## TaRuNiCu (No. 47)
DFT-HSE06 results
mean atomic volume: 13.2 Å^3/atom